DFT results

HSE run on monoclinic Ga₂O₃, P(O) center, on the O site with 4 Ga neighbours at a mean 2.01 Å, and after taking an electron on the O site with 3 Ga neighbours at a mean 1.87 Å, net spin 0 μB at charge +7 and 1 μB at charge +6 (remark: it has rearranged away from the named sites; the same atoms are lower as another defect; one charge is never the lowest (negative U); an unsure charge correction; such values missed their lab check) finished: relaxation energy in charge state +7, from the equilibrium geometry of charge state +6 = 2.50 eV
r²SCAN run on monoclinic ZrO2 (P21/c), interstitial C, net spin 1 μB at charge -3 and 0 μB at charge -4, in a metastable form at charge -3 (remark: one charge is never the lowest (negative U); the same atoms are lower as another defect; such values missed their lab check) finished: relaxation energy in charge state -3, from the equilibrium geometry of charge state -4 = 1.15 eV, Huang–Rhys factor on the q = -3 potential energy surface, starting from the q = -4 structure = 48, effective vibrational energy ħΩ of the charge -3 state along the -3/-4 configuration coordinate = 20 meV, relaxation energy in charge state -4, from the equilibrium geometry of charge state -3 = 1.25 eV, Huang–Rhys factor on the q = -4 potential energy surface, starting from the q = -3 structure = 46, effective vibrational energy ħΩ of the charge -4 state along the -3/-4 configuration coordinate = 23 meV
r²SCAN run on corundum (Al₂O₃), Cuᵢ center, net magnetization 0 μB (q = +1), 1 μB (q = 0) (remark: one charge is never the lowest (negative U); such values missed their lab check) finished: relaxation energy in charge state +1, from the equilibrium geometry of charge state 0 = 1.94 eV, Huang–Rhys factor on the q = +1 potential energy surface, starting from the q = 0 structure = 58, effective vibrational energy ħΩ of the charge +1 state along the +1/0 configuration coordinate = 29 meV, effective vibrational energy ħΩ of the charge 0 state along the +1/0 configuration coordinate = 26 meV, PL band width W(0 K) for hole capture by the 0 state = 0.65 eV
HSE run on alpha-quartz SiO2 (P3221), P on Si's site next to interstitial H, net spin 0 μB at charge +2 and 1 μB at charge +1 (remark: it has rearranged away from the named sites; one charge is never the lowest (negative U); the pair isn't bound at some charges; from an extrapolated curve; such values missed their lab check) finished: relaxation energy in charge state +1, from the equilibrium geometry of charge state +2 = 4.72 eV
r²SCAN run on zinc-blende GaP (F-43m), vacancy of P, net spin 0 μB at charge +1 and 1 μB at charge 0 (remark: one charge is never the lowest (negative U); such values missed their lab check) finished: relaxation energy in charge state +1, from the equilibrium geometry of charge state 0 = 0.43 eV, relaxation energy in charge state 0, from the equilibrium geometry of charge state +1 = 0.39 eV
r²SCAN run on bixbyite In₂O₃, Mn(In) center, In site, CN = 6 (O), d_avg = 2.19 Å, M = 3 μB (q = +1), 4 μB (q = 0), metastable at q = +1 (remark: such values missed their lab check) finished: relaxation energy in charge state +1, from the equilibrium geometry of charge state 0 = 1.10 eV, Huang–Rhys factor on the q = +1 potential energy surface, starting from the q = 0 structure = 24, effective vibrational energy ħΩ of the charge +1 state along the +1/0 configuration coordinate = 42 meV, effective vibrational energy ħΩ of the charge 0 state along the +1/0 configuration coordinate = 36 meV
HSE run on 4H-SiC, Ga at the Si position complexed with vanadium at the Si position, at the h site of Si and the k site of Si, spin moment 0 μB in charge state 0 and 1 μB in charge state -1 (remark: such values missed their lab check) finished: relaxation energy in charge state 0, from the equilibrium geometry of charge state -1 = 0.35 eV, Huang–Rhys factor on the q = 0 potential energy surface, starting from the q = -1 structure = 4.2, effective vibrational energy ħΩ of the charge 0 state along the 0/-1 configuration coordinate = 76 meV, relaxation energy in charge state -1, from the equilibrium geometry of charge state 0 = 0.36 eV, Huang–Rhys factor on the q = -1 potential energy surface, starting from the q = 0 structure = 4.3, effective vibrational energy ħΩ of the charge -1 state along the 0/-1 configuration coordinate = 76 meV
HISS run on diamond (C), Nb(C) center, net magnetization 0 μB (q = +1), 1 μB (q = 0) (remark: such values missed their lab check) finished: relaxation energy in charge state +1, from the equilibrium geometry of charge state 0 = 0.56 eV, Huang–Rhys factor on the q = +1 potential energy surface, starting from the q = 0 structure = 15, effective vibrational energy ħΩ of the charge +1 state along the +1/0 configuration coordinate = 37 meV, relaxation energy in charge state 0, from the equilibrium geometry of charge state +1 = 0.84 eV, Huang–Rhys factor on the q = 0 potential energy surface, starting from the q = +1 structure = 33, effective vibrational energy ħΩ of the charge 0 state along the +1/0 configuration coordinate = 25 meV